Simulation summary

monoclinic Ga2O3, substitutional tungsten impurity at the gallium site (W(Ga)), charge +1, spin 1, on the Ga site with 6 O at a mean 2.00 Å, about C1 symmetry, nucleus: Ga with 4 O at 1.83 to 1.85 Å, 3.38 Å from the atom with the most spin by HSE (remark: the isotropic part lacks core polarization) => ⁶⁹Ga isotropic hyperfine coupling 36.4 MHz, dipolar hyperfine coupling T(⁶⁹Ga) (A∥ = A_iso + 2T) 1.42 MHz
wurtzite GaN, complex of a substitutional sulfur impurity at the nitrogen site and a nitrogen vacancy (S(N)–V(N)), charge +1, spin 1/2, about C1 symmetry, nucleus: Ga with 2 N at 1.95 Å, 1 S at 2.34 Å and 1 Ga at 2.62 Å, 3.16 Å from the atom with the most spin by r2SCAN on HSE06 geometries (remark: the isotropic part lacks core polarization; in a test radical the isotropic part was over 25% off the all-electron value) => ⁶⁹Ga isotropic hyperfine coupling 941 MHz, dipolar hyperfine coupling T(⁶⁹Ga) (A∥ = A_iso + 2T) 40.5 MHz
GaP, Tc dopant on a Ga site, charge -1, spin 1/2, about C3v symmetry, nucleus: Ga with 4 P at 2.34 to 2.37 Å, 3.93 Å from the atom with the most spin, mean of 3 alike by r2SCAN on HSE06 geometries (remark: the isotropic part lacks core polarization; in a test radical the isotropic part was over 25% off the all-electron value) => ⁶⁹Ga isotropic hyperfine coupling 258 MHz, dipolar hyperfine coupling T(⁶⁹Ga) (A∥ = A_iso + 2T) 7.50 MHz
ZB GaAs, complex of a substitutional beryllium impurity at the gallium site and an arsenic vacancy (Be(Ga)–V(As)), charge +1, spin 1/2, about Cs symmetry, nucleus: Ga with 4 As at 2.45 to 2.47 Å, 4.04 Å from the atom with the most spin by HSE (remark: this charge is never the stable one; the isotropic part lacks core polarization) => ⁶⁹Ga isotropic hyperfine coupling 66.5 MHz, dipolar hyperfine coupling T(⁶⁹Ga) (A∥ = A_iso + 2T) 4.85 MHz